Simulation summary

crystal	space group	method	result	lab value
Ga4Si9P10Te3	#131	r2SCAN+rVV10	density 4.05 g/cm³; cohesive energy 3.94 eV/atom; states at Fermi level 0.071 per eV per atom	-
Cs2Lu4MgTe8	Pmma	r2SCAN+rVV10	density 6.53 g/cm³; energy above competing phases 38 meV/atom; cohesive energy 4.26 eV/atom	-
SrRh3O6	C2/m	r2SCAN	density 5.89 g/cm³; energy above competing phases 37 meV/atom; cohesive energy 4.90 eV/atom; states at Fermi level 0.20 per eV per atom	-
Cd4SiS4Cl4	#216	r2SCAN+rVV10	density 4.30 g/cm³; energy above competing phases 74 meV/atom; cohesive energy 3.12 eV/atom	-
CuAl	#198	r2SCAN	density 5.64 g/cm³; energy above competing phases 72 meV/atom; cohesive energy 3.91 eV/atom; states at Fermi level 0.24 per eV per atom	CuAl (η, C2/m): density 5.31 g/cm³
SrCa2Be2ZnSi3	Cmcm	LDA	density 3.20 g/cm³; energy above competing phases 55 meV/atom; states at Fermi level 0.27 per eV per atom	-
La5As4Se	Immm	r2SCAN+rVV10	density 6.11 g/cm³; energy above competing phases 4 meV/atom; cohesive energy 5.57 eV/atom; states at Fermi level 0.23 per eV per atom	-
KY4Th3As6Te2	#166	PBEsol	density 6.90 g/cm³; energy above competing phases 20 meV/atom; states at Fermi level 0.35 per eV per atom	-
KBaCu3O6	Immm	r2SCAN+U	density 4.28 g/cm³	-
β-Li3TaO4	-	r2SCAN	density 5.93 g/cm³; energy above competing phases -26 meV/atom; cohesive energy 5.72 eV/atom	-
NaSrScMoO6	#7	r2SCAN	density 4.68 g/cm³; energy above competing phases 63 meV/atom; cohesive energy 5.80 eV/atom	-
ScAu3	#139	r2SCAN	density 14.70 g/cm³; energy above competing phases 50 meV/atom; cohesive energy 4.22 eV/atom; states at Fermi level 0.40 per eV per atom	-
Pt4CuAg3	#10	r2SCAN+rVV10	density 15.93 g/cm³; energy above competing phases 17 meV/atom; cohesive energy 4.85 eV/atom; states at Fermi level 0.37 per eV per atom	-
Sr5Bi3	#193	r2SCAN+rVV10	density 5.84 g/cm³; energy above competing phases -43 meV/atom; cohesive energy 3.27 eV/atom; states at Fermi level 0.05 per eV per atom	density 5.77 g/cm³ (Mn5Si3 type, X-ray diffraction)
NiAuZn	#99	r2SCAN+rVV10	density 13.20 g/cm³; energy above competing phases 41 meV/atom; cohesive energy 3.61 eV/atom; states at Fermi level 0.37 per eV per atom	-
CaPbBi2Mn4Al2O16	#6	r2SCAN+U+rVV10	density 6.34 g/cm³; energy above competing phases 43 meV/atom	-